Calculated properties

## PdNiSi$_{2}$ [P2$_{1}$/m, no. 11], (010) face, 5.1 Å thin film
DFT (PBEsol) results
remark: doubtful
mean density of states in a window of roughly ±0.2 eV centred on E$_{F}$: 0.385 states/eV per atom